(101) face of α-cristobalite SiO2 bearing 2.4 –OSi(CH3)3 and 2.4 –OH groups per square nanometer, band of the antisymmetric Si-O stretch of O bonded to two Si (one mode per cell) at the reacting site after the step O-H* + SiMe3(NMe2) → O-SiMe3* + HNMe2, 1.6 nm² supercell; PBEsol (remark: such values missed their lab check in r2SCAN+rVV10; one of several forms of this termination; the product may have lower forms); ω_harm: 1050 cm⁻¹
4H-SiC in P63mc, silicon-on-carbon antisite defect complexed with a silicon-on-carbon antisite defect, 4H polytype, charge +1, Cs symmetry, local vibrational mode: the highest of 3, in a phonon gap; HSE06 at r2SCAN's lattice (remark: its lab check passed, but had no case like this); harmonic vibrational wavenumber: 677 cm⁻¹
Ru(0001), with a quarter layer of O in hcp hollows (2×2), band of the Ru-O stretch of O bonded to Hf and three Ru (3 modes per cell) at the reacting site after the step Hf(NMe2)4 → Hf(NMe2)3* + NMe2*, 1.0 nm² supercell; r2SCAN+rVV10 (remark: such values missed their lab check in r2SCAN+rVV10; the product may have lower forms); intensity-weighted harmonic frequency ΣI_iω_i/ΣI_i: 497 cm⁻¹; harmonic frequency of the deuterated isotopologue (D replacing H): 498 cm⁻¹
amorphous InGaZnO4 with 6.9 OH per nm², band of the C-C stretch of CH3 bonded to C (one mode per cell) at the reacting site before the step O-H* + O-ZnEt* → (O)2Zn* + C2H6 (earlier: ZnEt2 binds at O-H and loses Et as C2H6), 1.2 nm² cell; r2SCAN+rVV10 (remark: such values missed their lab check in r2SCAN+rVV10; one small patch, and a learned potential made the glass); ω_harm: 1016 cm⁻¹; harmonic frequency of the deuterated isotopologue (D replacing H): 887 cm⁻¹
Si(110) covered with hydrogen except at the reacting site, band of the bend of SiH bonded to three Si (8 modes per cell) at the reacting site after the step BCl3(g) → BCl2* + Cl* (at two bonded surface atoms (bare Si and bare Si)), 1.3 nm² supercell; r2SCAN+rVV10 (remark: the product may have lower forms); intensity-weighted harmonic frequency ΣI_iω_i/ΣI_i: 633 cm⁻¹; harmonic frequency of the deuterated isotopologue (D replacing H): 470 cm⁻¹
β-Si3N4(0001) with NH2 and NH coverages of 6.0 and 6.0 nm⁻², band of the antisymmetric Si-N stretch of NH bonded to two Si (one mode per cell) at the reacting site after the step N-H* + Si(nPr)(OMe)3 → N-Si(nPr)(OMe)2* + MeOH, 1.5 nm² supercell; r2SCAN+rVV10 (remark: such values missed their lab check in r2SCAN+rVV10; the product may have lower forms); ω_harm: 978 cm⁻¹
pristine Ir(111) slab, band of the bend of CH bonded to two C and Pt (the 4th highest in wavenumber of 4 such; one mode per cell) at the reacting site after the step Pt(MeCp)Me3 → C9H15Pt* + H* (Pt(MeCp)Me3 dissociates at a C-H bond of the ring's methyl), 1.0 nm² supercell; PBEsol (remark: such values missed their lab check in r2SCAN+rVV10; the product may have lower forms); ω_harm: 774 cm⁻¹
hydroxylated (-111) face of monoclinic-phase HfO2 with singly coordinated OH at 2.3 nm⁻² and bridging OH at 2.3 nm⁻², band of the antisymmetric N-C stretch of CH3 bonded to N (one mode per cell) at the reacting site after the step O-H* + SiMe2(NMe2)2 → O-SiMe2(NMe2)* + HNMe2, 1.3 nm² supercell; PBEsol (remark: such values missed their lab check in r2SCAN+rVV10; the product may have lower forms); ω_harm: 1018 cm⁻¹
pristine W(110) slab, band of the C-H stretch of CH3 bonded to N (the higher in wavenumber of 2 such; 2 modes per cell) at the reacting site after the step SiMe3(NMe2) → SiMe3* + NMe2*, 1.1 nm² supercell; r2SCAN+rVV10 (remark: such values missed their lab check in r2SCAN+rVV10; the product may have lower forms); intensity-weighted harmonic frequency ΣI_iω_i/ΣI_i: 2977 cm⁻¹; Morse estimate of the anharmonic vibrational wave number: 2821 cm⁻¹; harmonic frequency of the deuterated isotopologue (D replacing H): 2188 cm⁻¹
pristine Mo(110) slab, band of the O-C stretch of CH3 bonded to O (one mode per cell) at the reacting site before the step OMe* → O* + CH3* (earlier: OMe is adsorbed alone), 1.1 nm² supercell; r2SCAN+rVV10 (remark: such values missed their lab check in r2SCAN+rVV10); ω_harm: 1005 cm⁻¹; harmonic frequency of the deuterated isotopologue (D replacing H): 992 cm⁻¹